Simulation summary

compound, functional, remark, volumetric mass density [g/cm³], mean coordination number ⟨r⟩, average bond length [Å], E_form [eV atom⁻¹]
amorphous Fe65B22P13, r²SCAN, a learned potential made the glass, 6.864, 11.64, 2.429, -0.091